compound	symmetry	method	volume per atom [A^3/atom]
stannite Ag2ZnSiSe4	I-42m	SevenNet-0 (machine-learned potential)	25.1